First-principles data

transition-state theory on rev-vdW-DF2//r2SCAN+rVV10 (no better than guessing on published processes) run on bare Ru(0001) versus hydroxylated monoclinic ZrO2(-111), with 4.5 bridging OH per nm², initial uptake of bis(ethylcyclopentadienyl)ruthenium after the inhibitor (dimethylamino)trimethylsilane (100 Pa; a layer with a one-molecule gap in each cell wherever it stays), precursor at 10 Pa (remark: this method missed its lab check on sticking probabilities; first steps on ideal surfaces, not a film's selectivity; this approach missed its lab check on selectivity; uptake on Ru(0001) may be too high) finished: log10 of the ratio of the uptake rate on Ru(0001) to that on ZrO2 at 150 °C = 33.0